{"compound": "alpha-quartz silica", "space_group": "P3₂21, No. 154", "method": "r2SCAN", "E − E(I41/amd) [meV/atom]": -36.24}
{"compound": "MoGa", "space_group": "Pm3̄m, No. 221", "method": "LDA (VWN)", "remark": "doubtful: it includes the strain energy of another functional's geometry", "E − E(I41/amd) [meV/atom]": 24.98}